Formula  Symmetry  Case  Theory  Remark  Result
LuO3 (lutetium oxide)  Cmcm, #63  biaxially strained by +1% in the (001) plane  DFT (r2SCAN)  -  distance from lutetium to the furthest atom in its first coordination sphere 2.194 Å; strain component in the direction normal to (001) -0.736 %
Au3Zn2Al intermetallic  Cmmm, #65  at 7.5 GPa  hybrid DFT (HSE06)  without LO-TO splitting  top zone-centre optical mode 274 cm-1
K2GeH6  Fm-3m, #225  -  DFT (r2SCAN)  -  conduction-band effective mass 0.41 m_e
Sr4SeS3  Pm-3m  -  DFT (r2SCAN)  -  E_form -2.43 eV/atom
Pb2CdSe3 (lead cadmium selenide)  C2/m, #12  -  hybrid DFT (HSE06)  -  computed VBM–CBM gap 0.79 eV
CdPbAs2 (cadmium lead arsenide)  I-42d, #122  -  DFT (PBEsol)  -  E_form 0.07 eV/atom
NaCdP (sodium cadmium phosphide)  F-43m, #216  keeping the NaCdAs lattice  HSEsol  -  computed lowest direct band-gap energy E_dir 0.548 eV
La2TiInO6  R-3  -  hybrid DFT (HSE06)  -  lowest zone-centre optic mode frequency (negative when imaginary) 25.11 cm-1
SrNiP  P-6m2  -  DFT (PBEsol)  -  Debye temperature ΘD from the average sound velocity 366.5 K
HfZr2N  C2  +0.5% uniaxial strain along [100]  DFT (PBEsol)  without LO-TO splitting  top zone-centre optical mode 519 cm-1
MgHgSe2  I-42d  -  DFT (LDA)  -  mean atomic volume 26.9 A^3/atom
Mo6SnGe (molybdenum tin germanide)  Pm-3, #200  -  DFT (r2SCAN)  -  aggregate compressional wave velocity VP 6.282 km/s; transverse sound velocity vt of the polycrystalline aggregate 3.424 km/s; Debye temperature ΘD from the average sound velocity 452.6 K
InGaAl2Sb4 (indium gallium aluminum antimonide)  P-4m2, #115  -  PET-MAD-S 1.6 (machine-learned potential)  -  lowest zone-centre optic mode frequency (negative when imaginary) 41.55 cm-1; orientation-averaged phonon thermal conductivity at 300 K 15.58 W m⁻¹ K⁻¹; basal-plane (⊥ c) lattice thermal conductivity at T = 300 K 17.48 W m⁻¹ K⁻¹; κL along the c axis at 300 K 11.79 W m⁻¹ K⁻¹; mean phonon thermal conductivity κph at 300 K, excluding phonon-isotope scattering 15.72 W m⁻¹ K⁻¹
inverse Heusler CoTi2Si  -  keeping the Ti2CoGa lattice  DFT (LDA)  without LO-TO splitting  top zone-centre optical mode 322 cm-1
Ge7C  Amm2, #38  -  DFT (PBEsol)  -  mean atomic volume 19.9 A^3/atom
AlInN2 (aluminum indium nitride)  P-4m2, #115  -  DFT (PBEsol)  -  lowest zone-centre optic mode frequency (negative when imaginary) 200.7 cm-1